Cu7Ga [Fm-3m] by DFT-r2SCAN => net magnetic moment μ 0.0 Bohr magnetons per atom
Ag3SnTe3 [R-3] by DFT-r2SCAN => net magnetic moment μ 0.0 Bohr magnetons per atom
InTe3 [P1] by DFT-r2SCAN => net magnetic moment μ 0.0 Bohr magnetons per atom
Ca2V3O9 [Cc] by r²SCAN+U => net magnetic moment μ 0.0 Bohr magnetons per atom